Compound  Symmetry  Method  Density [g/cm³]  Mean distance to the nearest neighbour [Å]  Lattice constant a [Å]  Lattice constant b [Å]  Lattice constant c [Å]  Mean distance from the V site to its 6 nearest neighbours [Å]
VTiO₄  Cmmm  PBEsol  4.488  1.920  6.441  6.502  2.877  1.918